First-principles data

ZrTa₂Nb₃N₆ (space group Amm2)
functional: PBE
formation energy: -1.21 eV/atom

ordered Ge₀.₅Si₂.₅N₄ (space group Pm), O_N (site 3 of 8), substituted fraction x = 1/16
functional: PBE0@PBE
calculated widest gap near the Fermi level: 2.458 eV
calculated gap between filled and empty levels: 2.076 eV
net spin moment of the cell: 1 μB
largest spin moment on one atom: 0.210 μB

TaFe2 (space group Fd-3m), neutral Fe-on-Ta antisite, 24-atom cell
functional: PBEsol
remark: doubtful
net spin moment of the cell: 23.61 μB

antimony oxysulfide (space group P4/nmm), isolated sheet, 2 layers thick
functional: revPBE+D3(BJ)
ionization potential: 4.42 eV

ordered Ga₀.₅Al₀.₅P, (112̄0)-oriented film, parent-cubic {110} orientation, thickness of about 8 Å, with replacement of the outermost phosphorus by arsenic
functional: PBE
electron affinity: 4.15 eV

CoNiAl₂ (space group C2/m), Zn_Ni, +0.5% biaxial strain in the (001) plane, 1/8 doping
functional: PBEsol
density of states within about 0.4 eV of the Fermi level: 0.545 states/eV per atom
spin polarisation near the Fermi level: -0.21 %
largest spin moment on one atom: 0.147 μB

sodium hydride (space group Fm3̄m), (110) face, 11.9-Å-thick slab
functional: LDA
electron affinity: 1.38 eV

graphite (C) (space group P63/mmc), sheet, 3 layers
functional: rev-vdW-DF2
cleavage energy: 0.39 J/m2

TiMoN2O2 (space group C2/m), (001) surface, 6.3 Å film
functional: optB88-vdW
calculated smallest direct gap: 1.661 eV

AlBP₂ (space group C2/m), (100) face, 17.6-Å-thick slab
functional: LDA
density of states within about 0.2 eV of the Fermi level: 0.156 states/eV per atom

FeAu7 (space group I4/mmm), Cu substituting for Fe, 1 in 4
functional: PBEsol
density of states within about 0.4 eV of the Fermi level: 0.601 states/eV per atom
spin polarisation near the Fermi level: -19.78 %
net spin moment of the cell: 3.088 μB
largest spin moment on one atom: 3.128 μB

chromium disulfide (space group I4̄2d), (110) face, 7.2-Å-thick slab
functional: PBE
work function: 5.67 eV

RuFeCl₆ (space group R3), isolated sheet, 2 layers thick
functional: rev-vdW-DF2
remark: doubtful
calculated band gap: 0.00 eV

SrScB₄C₄ (space group P4/m), W_Sc, substituted fraction x = 1/4
functional: PBEsol
density of states within about 0.4 eV of the Fermi level: 0.071 states/eV per atom

Ta₂WSi₆ (space group C222), (001) face, 6.5-Å-thick slab
functional: r²SCAN
remark: doubtful: it includes the strain energy of another functional's geometry
surface energy: 2.37 J/m2

AlBN₂ (space group Cm), (010) face, 8.1-Å-thick slab
functional: SevenNet-l3i5 (machine-learned potential)
surface energy: 1.37 J/m2